First-principles data

Within r2SCAN+rVV10, BaVF6 (#166) is found to have a volume of 14 Å³ per atom.